Within PET-OMat-S+D3(BJ) (machine-learned potential), a Te_S (q = 0) center (site 3 of 3) in Bi2Sb2S3Te3 [Cm] (30-atom cell, from the pure elements) is found to have a defect formation energy of 0.39 eV.

Within GGA-PBEsol, a v_Au (q = 0) center in ThAu [Cmcm] (under +1.5% of biaxial strain in the (001) plane, 24-atom cell, Au-rich) is found to have a defect formation energy of 2.18 eV.

A Ti_Pt (q = 0) center in TiPtSi [Pnma] (24-atom cell, from the pure elements) was studied in GGA-PBEsol (remark: doubtful: it includes the strain energy of another functional's geometry), where its defect formation energy equals 1.24 eV.

Within GGA-PBEsol, a Na_Pd (q = 0) center in NaPd3O4 [Pm-3n] (32-atom cell, from the pure elements) (remark: doubtful: it includes the strain energy of another functional's geometry) is found to have a defect formation energy of -0.10 eV.

A v_N (q = 0) center (site 8 of 8) in GeSi5N8 [Pm] (28-atom cell, from the pure elements) was studied in GGA-PBE (remark: doubtful: it includes the strain energy of another functional's geometry), where its defect formation energy equals 5.39 eV.

A v_S (q = 0) center (site 4 of 4) in W3MoS8 [Imm2] (24-atom cell, from the pure elements) was studied in PET-OMat-S+D3(BJ) (machine-learned potential), where its defect formation energy equals 3.49 eV.

A Mo_Al (q = 0) center (site 6 of 6) in Ti2NbMoAl12 [Pmmm] (32-atom cell, from the pure elements) was studied in PET-OMat-S (machine-learned potential), where its defect formation energy equals 1.25 eV.

Within RPBE, a v_In (q = 0) center in InFeO3 [P63/mmc] (30-atom cell, from the pure elements) (remark: doubtful: it includes the strain energy of another functional's geometry) is found to have a defect formation energy of 2.00 eV.

An O_i (q = 0) center in H2CdO2 [P-3m1] (under -1.6% of biaxial strain in the (0001) plane (on the ordered crystal's own axes), 45-atom cell, from the pure elements) was studied in PBE+D3(BJ), where its defect formation energy equals 1.07 eV.

Within GGA-PBEsol, a v_Y (q = 0) center (site 2 of 2) in Sc2Y2AlN5 [R3m] (30-atom cell, from the pure elements) is found to have a defect formation energy of 8.20 eV.

A Sb_Te (q = 0) center (site 7 of 7) in GeBiSb3Te7 [P3m1] (36-atom cell, from the pure elements) was studied in PET-OMat-S (machine-learned potential) (remark: doubtful: it includes the strain energy of another functional's geometry), where its defect formation energy equals 0.34 eV.

Within GGA-PBEsol, a v_S (q = 0) center (site 3 of 3) in Mo4GaSe4S4 [Cm] (26-atom cell, from the pure elements) is found to have a defect formation energy of 4.12 eV.